[DFT (r2SCAN)] GaN [P63mc], extrinsic stacking fault on (0001) (remark: not checked against measurements): fault energy per unit area = 79.5 mJ/m², unrelaxed fault energy = 80.2 mJ/m²
[PBEsol on r2SCAN geometries] TiPt3 [Pm-3m, #221], CTB on (111) (remark: not checked against measurements): fault energy per unit area = -45.0 mJ/m²
[HSE06 on r2SCAN geometries] SiC [P63mc, #186], (0001) stacking fault (4,2), 4H polytype, stacking in Zhdanov notation, counted towards the silicon face (remark: not checked against measurements): fault energy per unit area = 3.7 mJ/m²
[PBEsol on r2SCAN geometries] ZnTe [F-43m, #216], (110) APB, translated parallel to the fault from the ideal position, stretched 2% along both in-plane axes (remark: not checked against measurements): fault energy per unit area = 1029 mJ/m²
[LDA on r2SCAN geometries] Ni3Si [Pm-3m], antiphase boundary on (001), with a shift of 1/2[110] (remark: the same calculation in r2SCAN missed its lab check): fault energy per unit area = 657 mJ/m²
[PBEsol on r2SCAN geometries] ZnS [F-43m, #216], extrinsic SF on (111) (remark: not checked against measurements): fault energy per unit area = 12.0 mJ/m²
[DFT (r2SCAN)] Re [P63/mmc], coherent twin boundary on (10-11) (remark: not checked against measurements): fault energy per unit area = 362 mJ/m²
[PBEsol on r2SCAN geometries] V [Im-3m, #229], CTB on (112), laterally shifted from the ideal geometry, 3% out-of-plane tension, constant-stress work term included (remark: not checked against measurements): fault energy per unit area = 244 mJ/m²
[PBEsol on r2SCAN geometries] HfN [Fm-3m], coherent twin boundary through the cations on (111) (remark: not checked against measurements): fault energy per unit area = 23.5 mJ/m²
[HSE06 on r2SCAN geometries] InP [F-43m, #216], (110) APB, translated parallel to the fault from the ideal position, stretched 2% along both in-plane axes (remark: not checked against measurements): fault energy per unit area = 437 mJ/m²
[PBEsol on r2SCAN geometries] ZnCu [Pm-3m, #221], (110) APB, R = 1/2[1-11] (remark: the same calculation in r2SCAN missed its lab check): fault energy per unit area = 95.8 mJ/m²
[LDA on r2SCAN geometries] CdTe [F-43m], coherent twin boundary on (111), a rotation twin, under 3% compressive strain along the plane's normal, counting the work against that constant stress (remark: not checked against measurements): fault energy per unit area = 9.3 mJ/m²
[PBEsol on r2SCAN geometries] Ge [P63/mmc], prismatic stacking fault on (11-20), with a shift of 1/2[1-101] (remark: not checked against measurements): fault energy per unit area = 440 mJ/m²
[HSE06 on r2SCAN geometries] BN [F-43m, #216], (112) APB, mean value for two symmetry-inequivalent boundaries (remark: not checked against measurements; the two boundaries charge each other, so it depends on their spacing): fault energy per unit area = 7962 mJ/m²
[DFT (r2SCAN)] intrinsic fault in the (111) stacking of a random fcc Ir0.5Rh0.5 alloy, no solute redistribution (remark: this method missed its lab check): γSF = 325 mJ/m²
[DFT (r2SCAN)] Os [P63/mmc], I1 stacking fault on (0001), under 3% compressive strain along the plane's normal, counting the work against that constant stress (remark: not checked against measurements): fault energy per unit area = 543 mJ/m²